First-principles data

Compound	Space group	System	Method	Remark	Result
reconstructed OH-terminated amorphous InGaZnO4 surface after OH-to-Br exchange at 6.9 nm⁻²	-	recoil ejection of ZnBr from the surface, kick along the outward normal to the group ZnBr as a whole with ligands that it shared with its neighbours, which has 2 Zn-O, 1 Zn-Br, 1 Br-In and 1 Br-Zn bonds to the surface and whose Zn lies 1.66 Å below the highest atom, 1.16 nm² cell at 0 K	HSE06 on r2SCAN geometries	not checked against measurements; a learned potential made the glass	frozen-atom removal energy (to take neutral ZnBr far away with every atom frozen) 6.25 eV
(2×1)-reconstructed Ge(100) surface with each dimer atom capped by one H	-	C atom (in C2H6Al; bonded to 3 H and Al; one of 2 alike) of the adsorbed product of the step Ge-H* + AlMe3 → Ge-AlMe2* + CH4, 0.78 nm⁻² coverage	r2SCAN ΔSCF on r2SCAN+rVV10 geometries	its lab check passed, but had no case like this; the product may have lower forms	core-level C 1s binding energy (from the vacuum level of the adsorbate-free surface, calibrated to one measured line) 288.53 eV
glassy HfAl2O5	-	reaction Al-O + H2 → Al-H + H-O of one molecule with one Al-O bond, single site chosen for a low-energy product: bond length 1.73 Å, Al under attack bound to 4 O, departing O bound to 3 Al with angles of 116° and 125° to that bond	transition-state theory on r2SCAN+rVV10	not checked against measurements; a learned potential made the glass; the search is unsure in glasses with a metal; the attacked bond doesn't fully break; no tunnelling or back reaction	log10 of the rate constant in s⁻¹ (once the molecule is beside the bond, 400 °C) 5.6; log10 of the rate per bond in s⁻¹ (in equilibrium with the gas at 1 bar, 400 °C) -4.7; log10 of the rate constant in s⁻¹ (once the molecule is beside the bond, 900 °C) 8.5; log10 of the rate per bond in s⁻¹ (in equilibrium with the gas at 1 bar, 900 °C) 0.1
gaseous CoClBr2	-	name: dibromochlorocobalt	binary-encounter-Bethe (BEB) theory on G0W0 levels//ωB97X-D3(BJ)	not checked against measurements	total electron-impact ionization cross section at 100 eV 13.9 Å²; total electron-impact ionization cross section at 200 eV 11.1 Å²; total electron-impact ionization cross section at 500 eV 6.68 Å²; total electron-impact ionization cross section at 1000 eV 4.10 Å²
one N atom on a free-standing trigonal-prismatic (1H) MoS2 monolayer with one missing S in each face at the closest possible spacing	-	at its landing site	RPBE-D3(0) on r2SCAN+rVV10 geometries	-	net spin moment 1 μB
cubic calcium fluoride	-	La at the Ca position (La_{Ca}), spin-polarized, total moment 1 μB at charge state 0 and 0 μB at charge state -1, not the lowest-energy structure but a metastable one at charge state -1	DD-r2SCAN	-	mass-weighted displacement ΔQ between the charge states (0/-1) 2.36 amu^½ Å; largest displacement of an atom between the charge states (0/-1) 0.12 Å
cubic Sc2O3	Ia-3	interstitial H, charge -1, C3 symmetry, local vibrational mode: the highest of 2, 2-fold degenerate	DFT (r2SCAN)	-	share of the mode's kinetic energy (on the defect's H) 0.97
gaseous CBr2I2	-	name: dibromodiiodomethane	binary-encounter-Bethe (BEB) theory on G0W0 levels//ωB97X-D3(BJ)	not checked against measurements	total electron-impact ionization cross section at 70 eV 21.2 Å²; total electron-impact ionization cross section at 100 eV 19.5 Å²; total electron-impact ionization cross section at 200 eV 14.3 Å²; total electron-impact ionization cross section at 500 eV 7.91 Å²; total electron-impact ionization cross section at 1000 eV 4.67 Å²
α-cristobalite SiO2(101) surface with 4.9 single silanol groups per nm²	-	band of the O-H stretch of OH bonded to Ru (one mode per cell) at the reacting site after the step O-Ru(C5H5)* + H2O → O-Ru(OH)* + CpH (earlier: RuCp2 binds at O-H and loses Cp as CpH), 1.6 nm² supercell	rev-vdW-DF2	the product may have lower forms	mean length of the stretching bonds 0.977 Å
the reactant complex of the gas-phase protolysis MoF5 + HCOOH → Mo(HCOO)F4 + HF	-	doublet	ωB97X-D3(BJ)	-	H-F distance (bond that the reaction forms) 1.57 Å; H-F Mayer bond order (bond that the reaction forms) 0.13
V_Ga near the SiO2/(1-100)-oriented GaN interface	-	in GaN, 3.4 Å from interface 2, bonded to 4 N atoms	hybrid DFT (HSE06)	one site in one model; the defect moves or rebonds away from this site; this method missed its lab check	isotropic N-14 hyperfine coupling of the atom with the most spin (charge state +4) 34.2 MHz
the reaction cyclo[CH(CH3)CH2N(CH3)2SiHO]* → cyclo[CH(CH3)CH2N(CH3)2SiO]* + H* on Ni(111)	-	-	rev-vdW-DF2	not checked against measurements	reaction energy (each species adsorbed separately) -0.35 eV
gas-phase dissociation IrCp(CO)(NCMe) → IrCp(NCMe) + CO	-	NCMe: acetonitrile	PBE0-D3(BJ)//ωB97X-D3(BJ)	not checked against measurements	bond dissociation energy at 0 K 1.86 eV
2H-stacked WSe2 (P63/mmc) in which fluorine substitutes for 2.08% of the selenium atoms (impurity density 6.7×10²⁰ cm⁻³)	-	bulk layered, fixed cell of the undoped crystal (r2SCAN+rVV10), periodic neutral dopants, mirror-only m site, SOC excluded	TASK on r2SCAN+rVV10 geometries	not checked against measurements; another form is close in energy, and other methods may prefer it; other states lie between the host-like edges	calculated change in the band gap on doping (between the host-like band edges) 0.015 eV
non-crystalline Ga2O3	-	Ga atom (bonded to 6 O; 3.44 Å from the defect) at an O vacancy holding two H (charge 0; as two H on metals; the missing O was bonded to 3 Ga; nearest metals Ga at 1.8 Å, Ga at 1.9 Å, Ga at 2.0 Å, Ga at 2.8 Å and Ga at 3.2 Å)	DFT (r2SCAN)	such values missed their lab check; a learned potential made the glass	quadrupole coupling C_Q of ⁷¹Ga 15.4 MHz; field-gradient asymmetry η 0.76
the aqueous cleavage of the Mo-O bond of MoO2(OH)-OMoO2OH (a cluster model of MoO3) by water	-	2 further explicit waters, in pure water, hydrolysis	LC-ωPBE-D3(BJ)/SMD//B3LYP-D4	this method missed its lab check; the metal has fewer neighbors than in many solids, so may react far more easily than its film; the metal may hold too few waters; ωB97M-V's barriers on metals are below measured ones; forms with a further bridge, which can be much lower, were left out	Gibbs energy barrier at 25 °C (largest rise from the reactants or any minimum reached first) 41.4 kJ/mol; log10 of the Eyring rate per bond in s⁻¹ (25 °C, in pure water) 5.5
4H-silicon carbide	P6_3mc, #186	F–Mg defect pair (F_{i}–Mg_{Si}), 4H polytype, charge 0, spin 1/2, on the quasi-cubic site of Si, about Cs symmetry, nucleus: C with 3 Si at 1.85 to 1.86 Å and 1 Mg at 2.19 Å, with the most spin	hybrid DFT (HSE06)	-	principal ¹³C hyperfine value (smallest in size) 0.56 MHz; principal ¹³C hyperfine value (middle in size) 0.62 MHz; principal ¹³C hyperfine value (largest in size) 174 MHz; core-polarization part of the isotropic ¹³C hyperfine coupling -67.0 MHz
amorphous In2O3	-	In atom (bonded to 5 O at 2.10 to 2.22 Å), defect-free, quenched sample 6	r2SCAN with semicore states	such values missed their lab check, which had only other elements; a learned potential made the glass	quadrupole coupling C_Q of ¹¹⁵In 325 MHz
the aqueous cleavage of the Ge-O bond of Ge(OH)F2-OSiH3 (a cluster model of SiGe's oxide) by H3PO4	-	3 further explicit waters, etchant at 1 mol/L, associative path	ωB97M-V/SMD//B3LYP-D4	this method missed its lab check	Gibbs energy of the fourth intermediate relative to the separated reactants (adduct, 25 °C) 1.1 kJ/mol; Gibbs energy of the fifth transition state relative to the separated reactants (Ge-O breaks, 25 °C) 15.1 kJ/mol; Gibbs energy of the product complex relative to the separated reactants (25 °C) 5.4 kJ/mol
aqueous cleavage of the Sn-O bond of Sn(OH)3-OGa(OH)2(H2O) (a cluster model of an oxide of In, Ga, Zn or Sn, such as IGZO or ITO) by acid hydrolysis with H3O⁺	-	hydrolysis reaction, 3 additional explicit waters, etchant concentration 1 mol/L	LC-ωPBE-D3(BJ)/SMD//B3LYP-D4	this method missed its lab check; the change with temperature is unreliable; the metal has fewer neighbors than in many solids, so may react far more easily than its film; the metal may hold too few waters; ωB97M-V's barriers on metals are below measured ones; forms with a further bridge, which can be much lower, were left out	log10 of the Eyring rate per bond in s⁻¹ (80 °C, 1 mol/L of etchant) 5.1; log10 of the Eyring rate per bond in s⁻¹ (160 °C, 1 mol/L of etchant) 6.4
amorphous InGaO_x (In/Ga = 3/1)	-	In atom (bonded to 5 O; to 6 O without the defect; 3.85 Å from the defect) at an O vacancy (charge +2; the missing O was bonded to 3 In; nearest metals In at 2.2 Å, In at 2.3 Å, In at 2.4 Å, Ga at 3.6 Å and Ga at 3.8 Å)	HSE06 on r2SCAN geometries	such values missed their lab check, which had only other elements; a learned potential made the glass; includes a lasting rearrangement of the glass	quadrupole coupling C_Q of ¹¹⁵In -394 MHz
(2×1)-reconstructed Si(100) surface with each dimer atom capped by a single H	-	band of the antisymmetric C-H stretch of CH3 bonded to C (12 modes per cell) at the reacting site after the step Si-H* + Mo(NtBu)2(NMe2)2 → Si-Mo(NtBu)2(NMe2)* + HNMe2, 1.2 nm² supercell	DFT-PBEsol	the product may have lower forms	harmonic wavenumber (intensity-weighted mean) 3034 cm-1
bare GaSb(110)	-	etch step *SbH2 + *SbH → *Sb + SbH3(g) (SbH3 forming from SbH2 and a neighbouring SbH; once the site has reacted with 3 HBr), 1.58 nm² cell	r2SCAN+rVV10	the path doesn't form the gaseous product; charges from the smooth valence density	Bader charge of the reacting H atom at the transition state -0.34 e
rutile titania	-	vacancy–Ga defect pair (V_{O}–Ga_{Ti}), charge 0, spin 1/2, about C1 symmetry, nucleus: Ti with 6 O at 2.00 to 2.02 Å, with the most spin	DD-PBE0 on HSE06 geometries	hardly checked against measurements for such a metal; the defect's images may have set the spin's place; the orbital term is left out, and may be large	axial ⁴⁷Ti hyperfine coupling b (A∥ = a + 2b) 9.91 MHz
OH-terminated monoclinic HfO2(001) (7.6 bridging OH nm⁻²)	-	band of the O-H stretch of hydrogen-bonded OH bonded to two Hf (the higher in wavenumber of 2 such; one mode per cell) at the reacting site after the step O-H* + O-HfCl3* → (O)2HfCl2* + HCl (earlier: HfCl4 binds at O-H and loses Cl as HCl; one surface proton had also moved), 1.1 nm² supercell	r2SCAN+rVV10	such values missed their lab check in r2SCAN+rVV10; the product may have lower forms	harmonic wavenumber 3356 cm-1; harmonic wavenumber with D in place of H 2444 cm-1
AlP (F-43m) with C on 6.25% of the Al sites (1.5×10²¹ cm⁻³)	-	periodic array of neutral dopants, at the undoped r2SCAN lattice, no spin-orbit coupling	LAK on r2SCAN geometries	not checked against measurements	share of the conduction band edge on C 5.4 %; spin splitting of the conduction band edge (minority minus majority) 0.069 eV
CoCl adsorbed on the mixed aluminum/cobalt-terminated (110) face of CoAl already covered with 6.6 hydrogen atoms per square nanometer	-	0.91 nm² surface supercell	rev-vdW-DF2	-	net Bader charge on the adsorbate -0.48 e; work function change on adsorption 0.79 eV; highest harmonic wavenumber of the adsorbate 430 cm-1
purple gold (AuAl2)	Fm-3m, #225	vacancy-mediated W diffusion, Al-site species + V_Al pair, chemical-potential range cut off by elemental precipitation or spontaneous vacancies, stability against other compounds not imposed	DFT (r2SCAN)	this method missed its lab check; diffusion in real samples may be far faster	activation energy of diffusion with equilibrium vacancies (Au-rich) 2.59 eV; activation energy of diffusion with equilibrium vacancies (Al-rich) 3.32 eV
amorphous In-Ga-Zn oxide (In:Ga:Zn = 2:3:1)	-	O atom (bonded to 1 In and 3 Ga; 3.94 Å from the defect) at interstitial H (charge -1; as a hydroxyl; nearest metals Ga at 2.3 Å, In at 2.7 Å, In at 2.8 Å, In at 3.1 Å and Ga at 3.2 Å)	DFT (r2SCAN)	such values missed their lab check; a learned potential made the glass; it may ionize in a larger cell; metals trap two of the electrons, and in HSE06 such forms are almost never as stable as charge +1	quadrupole coupling C_Q of ¹⁷O 2.88 MHz; field-gradient asymmetry η 0.82
the reaction Ni(acac)2(g) + SiH3N(CH3)2(g) → NiSi(s) + 2 Hacac(g) + CH3NCH2(g) + H2(g)	-	Hacac: acetylacetone (enol), acac: acetylacetonate	optB88-vdW//rev-vdW-DF2	this method missed its lab check, putting depositions too far uphill	electronic reaction energy 0.10 eV; reaction free energy with each gas at 1 bar (200 °C) -1.42 eV; reaction free energy with each gas at 1 bar (300 °C) -1.71 eV; reaction free energy with each gas at 1 bar (400 °C) -2.00 eV
the gas-phase reaction [Cd(OMe)2]2 → 2 Cd(OMe)2	-	-	a collision-limit estimate on PBE0-D3(BJ)	not checked against measurements	log10 of an upper bound on the high-pressure rate constant in s⁻¹ (200 °C) 2.8
amorphous phase of In-Ga-Zn-O with 2:1:2 cation stoichiometry	-	Ga atom (bonded to 4 O; 3.59 Å from the defect) at interstitial H (charge -1; as a hydroxyl; nearest metals In at 2.7 Å, Zn at 2.7 Å, Zn at 2.7 Å, Ga at 2.9 Å and Zn at 3.0 Å)	HSE06 on r2SCAN geometries	such values missed their lab check; a learned potential made the glass; metals trap two of the electrons, and in HSE06 such forms are almost never as stable as charge +1; includes a lasting rearrangement of the glass	quadrupole coupling C_Q of ⁷¹Ga 10.1 MHz